{"formula": "amorphous oxide with a metal composition of In:Ga:Zn = 2:3:1", "case": "O atom (bonded to 2 In and 1 Zn; 2.64 Å from the defect) at interstitial H (charge -1; as H on metal; nearest metals In at 1.8 Å, In at 2.1 Å, Ga at 2.7 Å, Ga at 2.8 Å and In at 3.2 Å)", "xc": "DFT (r2SCAN)", "remark": "not checked against measurements; a learned potential made the glass; the structure isn't a minimum in HSE06; usually not the lowest form at this charge; includes a lasting rearrangement of the glass; without the cell's charged background, about 0.2 eV higher per unit of positive charge; with the core hole its sign may differ", "ΔE_B(O 1s, initial state) with respect to the pristine-film O average [eV]": -0.35, "initial-state oxygen 1s core-electron binding energy minus that of the same atom without the defect [eV]": -0.23}
{"formula": "reaction MoH2Cp2* + O* → MoH2(cyclo[CCHCHCHCH])(Cp)* + OH* on Mo(110)", "xc": "rev-vdW-DF2", "remark": "this method missed its lab check; an adsorbate's ring lies on the surface, and has nearly left its metal", "activation barrier from reactants adsorbed at infinite separation [eV]": 1.55}
{"formula": "Al(CH3)2Cl* → Al(CH3)Cl* + CH3* on the (110) face of RhAl, Al/Rh-terminated, with 7.9 CH3 nm⁻² preadsorbed", "case": "1.01 nm² cell", "xc": "rev-vdW-DF2", "remark": "this method missed its lab check on clean surfaces' barriers", "E_a from the adsorbed reactant [eV]": 2.47, "transition-state energy referenced to the vapour-phase reactant [eV]": 1.88}
{"formula": "a-GaZnO (Ga:Zn = 1:2)", "case": "Zn atom (with a share of the trapped electrons; neighbours O at 1.92, 2.02 and 2.26 Å; nearest metal Ga at 2.38 Å; 4.93 Å from the defect) at an O vacancy holding one H (charge -1; as H on metal; the missing O was bonded to 1 Ga and 2 Zn; nearest metals Zn at 1.3 Å, Zn at 2.0 Å, Ga at 2.7 Å, Ga at 3.2 Å and Ga at 3.4 Å)", "xc": "HSE06 on r2SCAN geometries", "remark": "such values missed their lab check; a learned potential made the glass; metals trap two of the electrons, and in HSE06 such forms are almost never as stable as charge +1", "C_Q(⁶⁷Zn) [MHz]": 33.9, "EFG tensor asymmetry": 0.89}
{"formula": "parallel-aligned van der Waals bilayer of PtS2 atop GaS undergoing the AbbA BcA to AbbA CaB sliding transition", "case": "sites lettered from the bottom, anions in capitals, strained to a common lattice", "xc": "rev-vdW-DF2", "remark": "not checked against measurements", "peak interlayer shear stress (out of AbbA BcA stacking) [MPa]": 427}
{"formula": "protonolysis reaction Ta(CH3O)2(CH3)Cl2(g) + CH3OH(g) → Ta(CH3O)3Cl2(g) + CH4(g)", "xc": "ωB97M-V//ωB97X-D3(BJ)", "transmission coefficient κ (Eckart tunneling, highest TS, 100 °C)": 1.6, "transmission coefficient κ (Eckart tunneling, highest TS, 200 °C)": 1.3, "transmission coefficient κ (Eckart tunneling, highest TS, 300 °C)": 1.2, "transmission coefficient κ (Eckart tunneling, highest TS, 400 °C)": 1.1}
{"formula": "alpha-quartz silicon dioxide", "case": "(Al_Si–Sn_Si) defect complex, net spin 2 μB at charge +1 and 1 μB at charge 0, in a metastable form at charge 0", "xc": "DD-r2SCAN", "remark": "such values missed their lab check", "photoluminescence linewidth at 0 K for recombination of a conduction-band electron with the defect in charge state +1 [eV]": 0.69}
{"formula": "excess W atom in non-crystalline Si4O5N2", "case": "charge +2, mean over cells' lowest sites", "xc": "DFT (r2SCAN)", "remark": "a learned potential made the glass", "Bader charge of W [e]": 1.48, "total spin magnetic moment [Bohr magnetons]": 3}
{"formula": "bimolecular gas-phase exchange SiH2I2 + SiCl4 → SiHClI2 + SiHCl3", "xc": "ωB97X-D3(BJ)", "d(Si-H) for the reacting bond of reactant 1 [Å]": 1.48, "Mayer bond order in reactant 1 of the Si–H bond involved in the reaction": 0.94, "atomic charge of Si in the first reactant from Hirshfeld population analysis [e]": 0.24, "reacting Si-Cl bond distance in reactant 2 [Å]": 2.02, "Si-Cl Mayer BO (reacting bond, reactant 2)": 1.25, "Hirshfeld partial charge on the Si atom of the second reactant [e]": 0.34}
{"formula": "H-containing P_Si complex near the interface of HfO2/SiO2 on Si0.75Ge0.25(001) coherently strained to Si", "case": "2.1 Å into the Si0.75Ge0.25 from interface 1, the upper (001) face of Si0.75Ge0.25 against SiO2", "xc": "DFT (r2SCAN)", "remark": "one site in one model; includes a wider rearrangement of the stack; its depth differs with its charge; not checked against measurements", "binding energy with respect to atomic H (positive = exothermic binding), q = +1 → +1 [eV]": 1.78}
{"formula": "α-quartz germania", "case": "Y_Ge center, charge 0, spin 1/2, about C1 symmetry, nucleus: O with 1 Ge at 1.81 Å and 1 Y at 2.48 Å, with the most spin", "xc": "DD-PBE0 on HSE06 geometries", "remark": "a lower, rearranged state exists", "isotropic ¹⁷O HFCC [MHz]": -51.8, "¹⁷O anisotropic hfi parameter (A∥ − a)/2 [MHz]": -138, "¹⁷O quadrupole coupling constant [MHz]": -14.7, "net unpaired spin inside the atomic Voronoi polyhedron [electrons]": 0.951}
{"formula": "Te-doped GaAlAs2 (P-4m2, 3.12% of As sites substituted, 6.8×10²⁰ cm⁻³)", "case": "ordered alloy, periodic array of neutral dopants, at the undoped r2SCAN lattice, no spin-orbit coupling", "xc": "TASK on r2SCAN geometries", "remark": "not checked against measurements", "dopant scattering strength for electrons 0.00 eV from the band edge at scattering vector 1.11 Å⁻¹, as rms matrix element times cell volume [eV Å³]": 16}
{"formula": "polar orthorhombic (Pca21) Hf0.5Zr0.5O2 with La on 3.12% of the cation sites and H on 1.56% of the anion sites", "case": "stress-free, one quasi-random Zr16Hf15LaO63H cell, lowest unconstrained path found for polarization reversal in 32 formula units", "xc": "HSE06 on r2SCAN+rVV10 geometries", "calculated electronic band gap (at the transition state) [eV]": 5.53}
{"formula": "reaction AlI3* → AlI2* + I* on Al-terminated γ-TiAl(110) precovered with 17.5 Al per nm²", "case": "1.37 nm² cell", "xc": "rev-vdW-DF2", "remark": "this method missed its lab check on clean surfaces' barriers; the clean surface's value is doubtful", "coverage-induced shift of the transition-state energy from its clean-surface value, both relative to the gas phase [eV]": 0.68}
{"formula": "ferroelectric orthorhombic hafnia", "case": "(F_O–Y_Hf) defect complex, charge -1, spin 1/2, on the O site with 3 Hf at a mean 2.10 Å, about C1 symmetry, nucleus: O with 4 Hf at 2.12 to 2.21 Å, 2.13 Å from the atom with the most spin", "xc": "r2SCAN on HSE06 geometries", "remark": "this charge is never the stable one; the electron may be partly the host's own", "¹⁷O quadrupole coupling constant [MHz]": 0.85, "net unpaired spin inside the atomic Voronoi polyhedron [electrons]": 0.094}
{"formula": "complex formation equilibrium [Ce(H2O)8]³⁺ + C6H15NO3 ⇄ [Ce(C6H15NO3)(H2O)5]³⁺ + 3 H2O in aqueous medium", "case": "ligand, in any protonation state: triethanolamine", "xc": "ωB97M-V/C-PCM//B3LYP-D4 with no outer waters", "remark": "the same calculation in ωB97M-V/SMD missed its lab check", "log stability constant (log₁₀ K) at 25 °C": 9.7}
{"formula": "interstitial C near the interface of nitrided SiO2 on the polar faces of 4H-SiC", "case": "0.6 Å into the amorphous SiO2 from interface 2, the C face, (000-1), of 4H-SiC against nitrided SiO2, bonded to 1 C + 3 Si at charge +2, bonded to 1 C + 2 Si at charge -4", "xc": "TASK", "remark": "one site in one model; includes a wider rearrangement of the stack; its depth differs with its charge; the same calculation in HSE06 missed its lab check", "position of the +2/0 charge transition level relative to the valence-band maximum of 4H-SiC [eV]": 0.12}
{"formula": "an extra Li atom in amorphous Ta75Si25", "case": "relaxed from the largest voids, mean over sites", "xc": "RPBE on r2SCAN geometries", "remark": "the same calculation in r2SCAN missed its lab check; a learned potential made the glass; single hops understate the barrier to diffusion", "single-hop diffusion barrier, easiest hop [eV]": 0.78, "solution energy at the transition state of the lowest-barrier hop (bulk Li reference) [eV]": 2.15}
{"formula": "MgO bulk phase", "sg": "Fm-3m", "case": "etch reaction MgO(s) + 2 HCl(g) + THF(g) → MgCl2(THF)(g) + H2O(g)", "xc": "RPBE//r2SCAN+rVV10", "remark": "only r2SCAN+rVV10 has a lab check's verdict", "net reaction energy per atom removed [eV]": -0.37}
{"formula": "the reaction cyclo[C(CH3)(SiCl3)CHCHCHCH]* → (MeCp)* + SiCl3* on Si-terminated ZrSi2(021) (axes c < a < b)", "xc": "optB88-vdW//rev-vdW-DF2", "remark": "the same calculation in rev-vdW-DF2 missed its lab check; further bonds break past the saddle", "E_a from the adsorbed reactant [eV]": 1.33, "transition-state energy referenced to the vapour-phase reactant [eV]": 0.16}
{"formula": "Zn replacing Hf near the interface of an amorphous HfO2 layer on amorphous InGaZnO4", "case": "1.3 Å into the amorphous HfO2 from interface 2, at a site bonded to 6 O", "xc": "TASK", "remark": "one site in one model; includes a wider rearrangement of the stack; involves a charge at which the stack's own anions bond to each other; the same calculation in HSE06 missed its lab check", "E_t − E_v (0/-2), a-InGaZnO4 [eV]": 1.16}
{"formula": "Ti(N(CH3)2)3Cp adsorbed on Si-terminated C54-TiSi2(111) precovered with 17.6 Ti per nm²", "case": "1.82 nm² cell", "xc": "rev-vdW-DF2", "d_min(Ti_ads-Ti_surf) [Å]": 3.13, "shortest adsorbate-to-substrate N–Ti bond distance [Å]": 2.11, "shortest adsorbate-to-substrate C–Ti bond distance [Å]": 2.26, "shortest adsorbate-to-substrate H–Ti bond distance [Å]": 2.03, "longest intra-adsorbate Ti-N bond length [Å]": 2.12, "longest intra-adsorbate C-N bond length [Å]": 1.48}
{"formula": "amorphous oxide with a metal composition of In:Ga:Zn = 3:2:1", "case": "O atom (bonded to 4 In; 2.88 Å from the defect) at an O vacancy holding one H (charge -1; as H on metal; the missing O was bonded to 3 In; nearest metals In at 1.9 Å, In at 2.0 Å, In at 2.4 Å, In at 3.0 Å and Ga at 3.5 Å)", "xc": "DFT (r2SCAN)", "remark": "such values missed their lab check; a learned potential made the glass; metals trap two of the electrons, and in HSE06 such forms are almost never as stable as charge +1", "¹⁷O quadrupolar coupling constant C_Q [MHz]": -2.89, "EFG tensor asymmetry": 0.66}
{"formula": "missing Si atom close to the HfO2/Si(001) heterointerface", "case": "1.7 Å into the Si from interface 1, the upper (001) face of Si against HfO2, at a site bonded to 4 Si", "xc": "hybrid DFT (HSE06)", "remark": "one site in one model; the defect moves or rebonds away from this site; this method missed its lab check", "isotropic part of the 29Si hyperfine tensor at the atom with the largest spin, charge state -1 [MHz]": -455.1}